At the DD-PBE0 on HSE06 geometries level, a complex of a substitutional Y impurity at the La site and a substitutional Al impurity at the La site in hexagonal lanthanum oxide [P-3m1] (charge -1, spin 1/2, about Cs symmetry, nucleus: La with 7 O at 2.37 to 2.82 Å, 5.21 Å from the atom with the most spin) (remark: the isotropic part lacks core polarization) shows a ¹³⁹La isotropic hyperfine coupling constant of -9.34 MHz and an anisotropic ¹³⁹La hyperfine coupling constant b (A∥ = a + 2b) of 3.88 MHz.